Pca21-phase ZrO2 doped with 3.12% Gd and 3.12% Sc (cation-site basis) and containing 1.56% compensating O vacancies (O-site basis), stress-free, one quasi-random Zr30GdScO63 cell, uniform polarization reversal with the polar and spacer layers swapping roles
functional: DFT (PBEsol)
remark: not checked against measurements
ΔE_sw (switching barrier): 35.6 meV per formula unit
ΔE between final and initial polarization states, E_final − E_initial, with dopants kept on their original sites: 19.2 meV per formula unit
spontaneous polarization P_s (half the switched charge along c): 49.0 μC/cm²

wurtzite ZnO co-doped with Li (4.17% of cation sites) and In (4.17% of cation sites), stress-free, one quasi-random Zn44Li2In2O48 cell, lowest unconstrained path found for polarization reversal in 48 formula units
functional: DFT (LDA)
remark: not checked against measurements
ΔE_sw (switching barrier): 61.5 meV per formula unit

wurtzite-type AlN with indium substituted on 41.7% of the cation sites, stress-free, one quasi-random Al28In20N48 cell, lowest unconstrained path found for polarization reversal in 48 formula units
functional: HSE06 on r²SCAN+rVV10 geometries
remark: not checked against measurements
ΔE_sw (switching barrier): 86.8 meV per formula unit

wurtzite-type Al0.75Sc0.25N with boron substituted on 8.33% of the cation sites, (0001) film at 0% biaxial strain, one quasi-random Al32Sc12B4N48 cell, lowest unconstrained path found for polarization reversal in 48 formula units
functional: DFT (PBEsol)
remark: not checked against measurements
ΔE_sw (switching barrier): 50.0 meV per formula unit

wurtzite AlN co-doped with Mg (16.7% of cation sites) and Ta (8.33% of cation sites), (0001) film at +3% biaxial strain, one quasi-random Al36Mg8Ta4N48 cell, lowest unconstrained path found for polarization reversal in 48 formula units
functional: DFT (PBEsol)
remark: not checked against measurements
ΔE_sw (switching barrier): 62.3 meV per formula unit

polar orthorhombic (Pca21) Hf0.5Zr0.5O2 with La on 6.25% of the cation sites and compensating vacancies on 1.56% of the O sites, (001) film at +3% biaxial strain, one quasi-random Hf15Zr15La2O63 cell, lowest unconstrained path found for polarization reversal in 32 formula units
functional: DFT (PBEsol)
remark: not checked against measurements
ΔE_sw (switching barrier): 36.6 meV per formula unit

polar orthorhombic (Pca21) HfO2 with In on 6.25% of the cation sites and compensating vacancies on 1.56% of the O sites, stress-free, one quasi-random Hf30In2O63 cell, uniform polarization reversal with the polar and spacer layers swapping roles
functional: DFT (LDA)
remark: not checked against measurements; another path to the same state is lower
ΔE_sw (switching barrier): 135.6 meV per formula unit

wurtzite-type Al0.75Sc0.25N with indium substituted on 4.17% of the cation sites, stress-free, one quasi-random Al34Sc12In2N48 cell, lowest unconstrained path found for polarization reversal in 48 formula units
functional: r²SCAN+rVV10
remark: not checked against measurements
ΔE_sw (switching barrier): 76.2 meV per formula unit

Y- and Ta-codoped o-ZrO2 (Pca2₁), Y at 6.25% and Ta at 6.25% of the cation sublattice, (001) film at -2% biaxial strain, one quasi-random Zr28Y2Ta2O64 cell, uniform polarization reversal with oxygen crossing the cation planes, through Pbcm
functional: DFT (r2SCAN)
remark: not checked against measurements
ΔE_sw (switching barrier): 124.8 meV per formula unit
ΔE between final and initial polarization states, E_final − E_initial, with dopants kept on their original sites: -0.3 meV per formula unit
spontaneous polarization P_s (half the switched charge along c): 66.0 μC/cm²

vacancy-compensated Ba-doped Pca2₁ ZrO2, Ba on 3.12% of cation sites and vacancies on 1.56% of O sites, (111) film at +2% biaxial strain, one quasi-random Zr31BaO63 cell, lowest unconstrained path found for polarization reversal in 32 formula units
functional: DFT (PBEsol)
remark: not checked against measurements
ΔE_sw (switching barrier): 28.5 meV per formula unit

polar orthorhombic (Pca21) ZrO2 with Mg on 3.12% of the cation sites and compensating vacancies on 1.56% of the O sites, (001) film at -1% biaxial strain, one quasi-random Zr31MgO63 cell, lowest unconstrained path found for polarization reversal in 32 formula units
functional: r²SCAN+rVV10
remark: not checked against measurements; the path passes a structure below both polar states
ΔE_sw (switching barrier): 28.9 meV per formula unit

wurtzite-type ZnO with magnesium substituted on 58.3% of the cation sites, stress-free, one quasi-random Mg28Zn20O48 cell, uniform polarization reversal through the layered hexagonal structure
functional: HSE06 on r²SCAN+rVV10 geometries
remark: not checked against measurements
ΔE_sw (switching barrier): 35.5 meV per formula unit

polar orthorhombic (Pca21) Hf0.5Zr0.5O2 with Ce on 6.25% of the cation sites, (001) film at -3% biaxial strain, one quasi-random Hf15Zr15Ce2O64 cell, uniform polarization reversal through the tetragonal structure
functional: DFT (LDA)
remark: not checked against measurements
ΔE_sw (switching barrier): 39.1 meV per formula unit
ΔE between final and initial polarization states, E_final − E_initial, with dopants kept on their original sites: 2.5 meV per formula unit
spontaneous polarization P_s (half the switched charge along c): 61.0 μC/cm²

wurtzite Al0.67Sc0.33N with Ga on 16.7% of the cation sites, (0001) film at -1% biaxial strain, one quasi-random Al24Sc16Ga8N48 cell, lowest unconstrained path found for polarization reversal in 48 formula units
functional: DFT (LDA)
remark: not checked against measurements
ΔE_sw (switching barrier): 75.1 meV per formula unit

polar orthorhombic (Pca21) HfO2 with Al on 6.25% of the cation sites and compensating vacancies on 1.56% of the O sites, with the dopants filling adjacent cation planes in turn, normal to the polar phase's c axis, stress-free, Hf30Al2O63 cell, uniform polarization reversal through the tetragonal structure
functional: HSE06 on r²SCAN+rVV10 geometries
remark: not checked against measurements; the tetragonal structure is distorted
ΔE_sw (switching barrier): 63.0 meV per formula unit

wurtzite AlN co-doped with Zn (4.17% of cation sites) and Hf (4.17% of cation sites), stress-free, one quasi-random Al44Zn2Hf2N48 cell, uniform polarization reversal through the layered hexagonal structure
functional: HSE06 on r²SCAN+rVV10 geometries
remark: not checked against measurements
ΔE_sw (switching barrier): 205.1 meV per formula unit

wurtzite-type AlN with boron substituted on 4.17% of the cation sites, stress-free, one quasi-random Al46B2N48 cell, uniform polarization reversal through the layered hexagonal structure
functional: r²SCAN+rVV10
remark: not checked against measurements
ΔE_sw (switching barrier): 255.6 meV per formula unit
ΔE between final and initial polarization states, E_final − E_initial, with dopants kept on their original sites: 0.0 meV per formula unit

Pca21-phase HfO2 doped with 6.25% Y and 3.12% Si (cation-site basis) and containing 1.56% compensating O vacancies (O-site basis), stress-free, one quasi-random Hf29Y2SiO63 cell, uniform polarization reversal through the tetragonal structure
functional: DFT (LDA)
remark: not checked against measurements
ΔE_sw (switching barrier): 53.4 meV per formula unit
ΔE between final and initial polarization states, E_final − E_initial, with dopants kept on their original sites: 33.7 meV per formula unit
spontaneous polarization P_s (half the switched charge along c): 48.3 μC/cm²

Pca21-phase HfO2 doped with 6.25% La and 6.25% Y (cation-site basis) and containing 3.12% compensating O vacancies (O-site basis), stress-free, one quasi-random Hf28La2Y2O62 cell, uniform polarization reversal with the polar and spacer layers swapping roles
functional: HSE06 on r²SCAN+rVV10 geometries
remark: not checked against measurements
ΔE_sw (switching barrier): 65.8 meV per formula unit

wurtzite Al0.67Sc0.33N with La on 8.33% of the cation sites, stress-free, one quasi-random Al28Sc16La4N48 cell, lowest unconstrained path found for polarization reversal in 48 formula units
functional: HSE06 on r²SCAN+rVV10 geometries
remark: not checked against measurements
ΔE_sw (switching barrier): 54.2 meV per formula unit

wurtzite AlN with Mg on 2.08% of the cation sites and O on 2.08% of the anion sites, stress-free, one quasi-random Al47MgN47O cell, lowest unconstrained path found for polarization reversal in 48 formula units
functional: HSE06 on r²SCAN+rVV10 geometries
remark: not checked against measurements
ΔE_sw (switching barrier): 85.9 meV per formula unit

Pca21-phase HfO2 doped with 3.12% La and 3.12% Gd (cation-site basis) and containing 1.56% compensating O vacancies (O-site basis), stress-free, one quasi-random Hf30LaGdO63 cell, lowest unconstrained path found for polarization reversal in 32 formula units
functional: r²SCAN+rVV10
remark: not checked against measurements
ΔE_sw (switching barrier): 45.3 meV per formula unit

wurtzite-type ZnO with magnesium substituted on 33.3% of the cation sites, (0001) film at -2% biaxial strain, one quasi-random Zn32Mg16O48 cell, uniform polarization reversal through the layered hexagonal structure
functional: DFT (r2SCAN)
remark: not checked against measurements
ΔE_sw (switching barrier): 318.3 meV per formula unit
ΔE between final and initial polarization states, E_final − E_initial, with dopants kept on their original sites: -0.1 meV per formula unit

vacancy-compensated Ga-doped Pca2₁ ZrO2, Ga on 6.25% of cation sites and vacancies on 1.56% of O sites, stress-free, one quasi-random Zr30Ga2O63 cell, uniform polarization reversal with the polar and spacer layers swapping roles
functional: DFT (LDA)
remark: not checked against measurements
ΔE_sw (switching barrier): 31.3 meV per formula unit
ΔE between final and initial polarization states, E_final − E_initial, with dopants kept on their original sites: 24.8 meV per formula unit
spontaneous polarization P_s (half the switched charge along c): 46.4 μC/cm²

polar orthorhombic (Pca21) HfO2 with Ce on 6.25% of the cation sites, with the dopants filling adjacent cation planes in turn, normal to the polar phase's c axis, stress-free, Hf30Ce2O64 cell, uniform polarization reversal through the tetragonal structure
functional: DFT (LDA)
remark: not checked against measurements
ΔE_sw (switching barrier): 59.2 meV per formula unit
ΔE between final and initial polarization states, E_final − E_initial, with dopants kept on their original sites: 0.0 meV per formula unit
spontaneous polarization P_s (half the switched charge along c): 54.1 μC/cm²

Pca2₁ HfO2 with 6.25% Y on cation sites and compensating vacancies on 1.56% of O sites, dopants filling adjacent cation planes perpendicular to the b axis in turn, stress-free, Hf30Y2O63 cell, uniform polarization reversal through the tetragonal structure
functional: DFT (LDA)
remark: not checked against measurements
ΔE_sw (switching barrier): 55.2 meV per formula unit
ΔE between final and initial polarization states, E_final − E_initial, with dopants kept on their original sites: 6.7 meV per formula unit

polar orthorhombic (Pca21) ZrO2 with Ca on 9.38% of the cation sites and compensating vacancies on 4.69% of the O sites, stress-free, one quasi-random Zr29Ca3O61 cell, uniform polarization reversal with oxygen crossing the cation planes, through Pbcm
functional: DFT (PBEsol)
remark: not checked against measurements; the polar phase is strongly distorted; includes an atom's hop to another site
ΔE_sw (switching barrier): 172.2 meV per formula unit
ΔE between final and initial polarization states, E_final − E_initial, with dopants kept on their original sites: 9.5 meV per formula unit
spontaneous polarization P_s (half the switched charge along c): 72.0 μC/cm²

In- and Ta-codoped o-HfO2 (Pca2₁), In at 3.12% and Ta at 3.12% of the cation sublattice, stress-free, one quasi-random Hf30InTaO64 cell, uniform polarization reversal with the polar and spacer layers swapping roles
functional: DFT (LDA)
remark: not checked against measurements
ΔE_sw (switching barrier): 123.2 meV per formula unit
ΔE between final and initial polarization states, E_final − E_initial, with dopants kept on their original sites: -0.3 meV per formula unit
spontaneous polarization P_s (half the switched charge along c): 56.7 μC/cm²

polar orthorhombic (Pca21) Hf0.5Zr0.5O2 with Ge on 6.25% of the cation sites, stress-free, one quasi-random Hf15Zr15Ge2O64 cell, uniform polarization reversal with the polar and spacer layers swapping roles
functional: DFT (r2SCAN)
remark: not checked against measurements; another path to the same state is lower
ΔE_sw (switching barrier): 28.4 meV per formula unit

polar orthorhombic (Pca21) HfO2 with Mn on 9.38% of the cation sites and compensating vacancies on 4.69% of the O sites, stress-free, one quasi-random Hf29Mn3O61 cell, uniform polarization reversal with the polar and spacer layers swapping roles
functional: r²SCAN+rVV10
remark: not checked against measurements; the polar phase is strongly distorted
ΔE_sw (switching barrier): 56.9 meV per formula unit
ΔE between final and initial polarization states, E_final − E_initial, with dopants kept on their original sites: 53.4 meV per formula unit
spontaneous polarization P_s (half the switched charge along c): 38.2 μC/cm²

polar orthorhombic (Pca21) ZrO2 with Sc on 3.12% of the cation sites and F on 1.56% of the anion sites, stress-free, one quasi-random Zr31ScO63F cell, lowest unconstrained path found for polarization reversal in 32 formula units
functional: DFT (PBEsol)
remark: not checked against measurements; its saddle is one of uniform reversal
ΔE_sw (switching barrier): 42.7 meV per formula unit

polar orthorhombic (Pca21) Hf0.5Zr0.5O2 with Ge on 6.25% of the cation sites, (111) film at -2% biaxial strain, one quasi-random Hf15Zr15Ge2O64 cell, lowest unconstrained path found for polarization reversal in 32 formula units
functional: DFT (r2SCAN)
remark: not checked against measurements; the path passes a structure below both polar states
ΔE_sw (switching barrier): 0.3 meV per formula unit